Calculated properties

[DFT-LDA] In4S5Sc2Te3 [Pm] (remark: doubtful: it includes the strain energy of another functional's geometry): energy of mixing from ScIn2Te4 and ScIn2S4 in the R-3m structure = 3.240 meV/atom
[PET-OMAD-S (machine-learned potential)] In4S3Sc2Te5 [Pm] (remark: doubtful: it includes the strain energy of another functional's geometry): energy of mixing from ScIn2Te4 and ScIn2S4 in the R-3m structure = 17.28 meV/atom